DFT results

At the CHGNet 0.3.0+D3(BJ) (machine-learned potential) level, HfZr3O8 (Amm2) (+0.75% uniaxial strain along [010]) shows a volume per atom of 11.4 Å³ per atom.
At the DFT-PBEsol level, monoclinic SnGe (C2/m) shows a lowest zone-center optical phonon frequency (negative if imaginary) of 45.85 cm^-1.
According to SevenNet-l3i5 (machine-learned potential), rhombohedral LuIn2GaO6 (R3) has an elastic stiffness constant C44 of 63.24 GPa, a Poisson's ratio (Hill) of 0.326, a longitudinal sound speed in the polycrystalline material of 5.746 km/s, a transverse wave speed cT in a polycrystalline solid of 2.921 km/s and an elastic-constant Debye temperature TD of 419.9 K.
At the PET-MAD-S 1.6 (machine-learned potential) level, orthorhombic Sr4ZrTi3O12 (Pmmm) (pressurized to 2 GPa) shows a volume per atom of 12.4 Å³ per atom.
According to rVV10, trigonal InGa3Te4 (P3m1) (ε_[1-100] = -0.75%, uniaxial) has an average transverse strain of 0.148 %.
At the HSEsol+SOC level, tetragonal GaAlSb2 (P-4m2) shows a calculated band gap Eg of 0.68 eV.
At the DFT-r2SCAN level, L21 FeCo2Ge (pressurized to 10 GPa) shows an average vF of 9.357 10⁵ m/s and a largest local spin magnetic moment μ_spin of 3.070 μ_B.
According to mBJ, orthorhombic Ge2N2O (Cmc21) ((001) in-plane biaxial strain of +1%) has an average electron effective mass of 0.37 m₀.